otherwise H-saturated Si(001)(2×1), reaction H2S(g) → SH* + H* (dissociative adsorption) at the two atoms of one dimer (bare Si and bare Si), 2.36 nm² surface cell; HSE06-D3(BJ)//r2SCAN+rVV10 with a ωB97M-V cluster correction (remark: not checked against measurements); adsorption energy before reaction (negative if bound) -0.77 eV; reaction energy with the separated reactants as the zero of energy, to the product -2.80 eV
clean (001) surface of germanium with 2×1 periodicity, reaction PH3(g) → PH2* + H* (dissociative adsorption; PH2 goes to the Ge atom and H to the Sn atom) at neighbouring atoms of two dimers in one row (bare Ge and bare Sn), 2.56 nm² surface cell; RPBE//r2SCAN+rVV10 (remark: not checked against measurements); adsorption energy before reaction (negative if bound) -0.37 eV; reaction energy with the separated reactants as the zero of energy, to the product -0.22 eV
a-SiO₂ (4.1 Si-CH₃/nm²), etch step (*O)2Si(CH3)2 + HF(g) → (*O)2SiF(CH3) + CH4(g) (HF replacing CH3), cleavage of the 1.84 Å bond of the Si initially coordinated by O at 1.64 and 1.65 Å and C at 1.84 and 1.85 Å, cell area 1.45 nm²; HSE06-D3(BJ)//r2SCAN+rVV10 with a CCSD(T) cluster correction (remark: not checked against measurements; one patch of a glass that a learned potential made; one site of one small amorphous model); reactant adsorption energy (negative if bound) -0.34 eV
F-terminated Si₀.₅Ge₀.₅(100)-(2×1) surface with one F per dimer atom, etch step (*Si)GeF3 + F2(g) → *SiF + GeF4(g) (F2 breaking the last Ge-Si back bond; once the site has reacted with 2 F2), initial first coordination shell of one Ge: F at 1.70, 1.74, 1.75 Å and Si at 2.38 Å, in-plane cell area 1.22 nm²; ωB97M-V//r2SCAN+rVV10 (remark: not checked against measurements; one random arrangement of the alloy); adsorption energy before reaction (negative if bound) -0.08 eV; ΔE (separated reactants → separated products) -6.30 eV
(110) face of germanium capped with hydrogen atoms, reaction Si3H8(g) + H* → SiH3* + Si2H6(g) (exchange with a surface group; the two bonds swap partners) at a surface Ge atom, 1.36 nm² surface cell; ωB97M-V//r2SCAN+rVV10 with a CCSD(T) cluster correction (remark: not checked against measurements); adsorption energy before reaction (negative if bound) -0.44 eV; energy of the separated products relative to the separated reactants -0.35 eV; reaction energy from separated reactants to adsorbed products, before desorption -0.69 eV; product desorption energy 0.34 eV
H-covered 4H-SiC(000-1) with bilayer steps, apart from the reacting sites, reaction SiH4(g) → SiH3* + H* (dissociative adsorption; SiH3 goes to the Si atom and H to the C atom) at an atom of a step's edge and the lower terrace's nearest (bare Si and bare C), 2.62 nm² surface cell; HSE06-D3(BJ)//r2SCAN+rVV10 (remark: not checked against measurements); adsorption energy before reaction (negative if bound) -0.36 eV; reaction energy with the separated reactants as the zero of energy, to the product -3.78 eV
fluorinated α-Al₂O₃(0001) with 15.3 F/nm², ligand transfer F* + SiCl2(CH3)2 → Cl* + SiFCl(CH3)2, which hands Cl to a top Al atom (originally bonded to 3 O and 3 F), 1.37 nm² surface cell; RPBE//r2SCAN+rVV10 (remark: not checked against measurements); adsorption energy before reaction (negative if bound) 0.18 eV; ΔE_rxn (separated reactants → separated products, lowest-energy surface configuration found) 0.89 eV
(0001) surface of β-Si₃N₄ with 6.0 NH₂ nm⁻² and 6.0 NH nm⁻², etch step (*N)2(*NH)SiF + MeOH(g) → (*N)2SiF(OCH3)···*NH2 (MeOH adding across the Si-N back bond (to *NH)), 1.50 nm² surface cell; HSE06-D3(BJ)//r2SCAN+rVV10 (remark: not checked against measurements); adsorption energy before reaction (negative if bound) -0.47 eV; reaction energy with the separated reactants as the zero of energy 0.69 eV
monolayer MoS2, with one top S in 16 missing, etch step NF3(g) → F (on 2 Mo) + NF2 (near the surface, with no covalent bond to it) (NF3 breaking its N-F bond), 1.40 nm² surface cell; HSE06-D3(BJ)//r2SCAN+rVV10 (remark: not checked against measurements); reactant adsorption energy (negative if bound) -0.17 eV
H-covered GaN(0001) surface, reaction GaCH3(g) + H* → GaH(CH3)* (insertion in a surface bond) at a surface Ga atom, H adatoms at 0.75 per surface atom, 1.05 nm² cell; r2SCAN+rVV10 (remark: not checked against measurements); adsorption energy before reaction (negative if bound) -2.50 eV
hydroxyl-covered (0001) face of hexagonal La₂O₃ with an areal density of 10.0 OH nm⁻², reaction O-H* + AlMe2Cl → O-AlMeCl* + CH4 (first ligand exchange), 1.20 nm² surface cell; RPBE//r2SCAN+rVV10 (remark: not checked against measurements); adsorption energy before reaction (negative if bound) -1.55 eV; energy of the separated products relative to the separated reactants -2.76 eV; reaction energy from separated reactants to adsorbed products, before desorption -2.63 eV; product desorption energy -0.13 eV
fluorinated (-111)-oriented slab of monoclinic HfO₂ with 18.3 × 10¹⁴ fluorine atoms per cm², ligand transfer F* + GaCl3 → Cl* + GaFCl2, which hands Cl to a top Hf atom (originally bonded to 5 F and 3 O), 1.31 nm² surface cell; rev-vdW-DF2//r2SCAN+rVV10 (remark: not checked against measurements; the starting site has a lower form; the surface is metastable, as it has a lower form); adsorption energy before reaction (negative if bound) -0.65 eV